First-principles data

Within r²SCAN, the (001) FeIr2 surface (space group C2/m) (12.1 Å film) (remark: not the ground state) is found to have a surface energy γ of 2.82 J/m2.

Within PBEsol, the (110) Cu2CdSiS2Se2 surface (space group Fmm2) (13.9 Å film) is found to have a surface energy γ of 0.62 J/m2.

Within PBEsol, the (100) TiTaMo3 surface (space group Fmm2) (9.5 Å film) is found to have a surface energy γ of 3.27 J/m2.

the (11-20) ordered Hf0.5Zr0.5NbN2 surface (space group P3m1) (4.6 Å film) was studied in PET-MAD-S 1.6 (machine-learned potential), where its surface energy γ equals 2.71 J/m2.

the (010) BaAgBiSe3 surface (space group P21/m) (8.5 Å film) was studied in SCAN+rVV10 (remark: doubtful: it includes the strain energy of another functional's geometry), where its surface energy γ equals 0.56 J/m2.

Within vdW-DF-C09, the (100) LaNi2GeN surface (space group Cmcm) (5.5 Å film) (remark: doubtful: it includes the strain energy of another functional's geometry) is found to have a surface energy γ of 2.13 J/m2.

Within AM05, the (010) LaCoC2 surface (space group Cc) (13.5 Å film) (remark: doubtful: it includes the strain energy of another functional's geometry) is found to have a surface energy γ of 1.45 J/m2.

Within PET-OMat-S (machine-learned potential), the (001) surface of Ti5Se4 (space group I4/m) (6.9 Å film) is found to have a surface energy γ of 1.18 J/m2.

the (010) CoCu3 surface (space group C2/m) (3.7 Å film) was studied in HSE06 (remark: doubtful: it includes the strain energy of another functional's geometry), where its surface energy γ equals 1.51 J/m2.

Within r²SCAN, the (010) surface of Mg2GeO4 (space group Pbam) (18.0 Å film) (remark: doubtful: the reference from which the result counts may be unsound) is found to have a surface energy γ of 1.41 J/m2.

the (11-20) Zr2B surface (space group R3m) (6.3 Å film) was studied in PBEsol (remark: doubtful: the cells may differ in a second way, such as a distortion that only some of them made, so their differences needn't come from the stated change), where its surface energy γ equals 2.20 J/m2.

Within r²SCAN, the (010) Na2UO3 surface (space group C2/m) (10.2 Å film) is found to have a surface energy γ of 1.17 J/m2.

Within PBEsol, the (10-10) HfPdIn surface (space group P-62m) (19.7 Å film) is found to have a surface energy γ of 1.87 J/m2.

Within r²SCAN, the (11-20) surface of HfAuZn4 (space group P6/mmm) (6.4 Å film) is found to have a surface energy γ of 1.37 J/m2.

the (110) MgPtPdGe surface (space group F-43m) (8.8 Å film) was studied in PET-OMAD-S (machine-learned potential), where its surface energy γ equals 0.78 J/m2.

Within r²SCAN, the (100) Na2HgSnSe4 surface (space group I-4) (16.8 Å film) is found to have a surface energy γ of 0.23 J/m2.

Within r²SCAN, the (11-20) BaGdO2 surface (space group R-3m) (3.5 Å film) is found to have a surface energy γ of 0.59 J/m2.

the (101) Zr2TiGa2 surface (space group P4/mbm) (8.3 Å film) was studied in r²SCAN (remark: doubtful), where its surface energy γ equals 2.11 J/m2.

the (001) Ca2Ni2Ga3 surface (space group C2/m) (12.3 Å film) was studied in PBEsol, where its surface energy γ equals 1.22 J/m2.

the (10-11) La6NbO12 surface (space group R-3) (13.2 Å film) was studied in r²SCAN+D3(BJ)-ATM, where its surface energy γ equals 1.15 J/m2.

Within r²SCAN, the (010) Sr2ZnGa2 surface (space group C2/m) (4.7 Å film) is found to have a surface energy γ of 0.68 J/m2.

the (11-20) ZrAgAl surface (space group P63/mmc) (4.5 Å film) was studied in PET-MAD-S 1.6 (machine-learned potential), where its surface energy γ equals 1.48 J/m2.

The (0001) surface of CoPt2Al4 (space group R-3m) (20.3 Å film) was studied in LDA, where its surface energy γ equals 1.56 J/m2.

Within N12, the (100) lanthanum ytterbium oxide surface (space group Pnma) (12.0 Å film) (remark: doubtful: it includes the strain energy of another functional's geometry) is found to have a surface energy γ of 1.04 J/m2.

Within LDA, the (110) IrRh2Pt surface (space group P4/mmm) (9.6 Å film) (remark: doubtful: it includes the strain energy of another functional's geometry) is found to have a surface energy γ of 3.29 J/m2.

the (100) Cd2HgTe3 surface (space group Pmn21) (6.9 Å film) was studied in HSE06, where its surface energy γ equals 0.22 J/m2.

Within PBEsol, the (10-10) La2BiS surface (space group R-3m) (7.6 Å film) is found to have a surface energy γ of 1.03 J/m2.

Within HSE06, the (110) La2RuPd surface (space group Fm-3m) (5.0 Å film) (remark: doubtful: it includes the strain energy of another functional's geometry) is found to have a surface energy γ of 0.65 J/m2.

Within r²SCAN, the (001) nickel tungstate surface (space group P21/c) (7.5 Å film) (remark: doubtful: the cell's symmetry or starting geometry may have kept it from a lower structure) is found to have a surface energy γ of 1.18 J/m2.

The (001) surface of ZrTa5Mo6 (space group Immm) (20.4 Å film) was studied in HSE03 (remark: doubtful: it includes the strain energy of another functional's geometry), where its surface energy γ equals 2.91 J/m2.

The (100) surface of HfCo2B2 (space group I4/mmm) (3.4 Å film) was studied in mBEEF (remark: doubtful: it includes the strain energy of another functional's geometry), where its surface energy γ equals 3.31 J/m2.

the (100) Cu2GeSe2Te surface (space group Imm2) (8.1 Å film) was studied in PBEsol, where its surface energy γ equals 0.36 J/m2.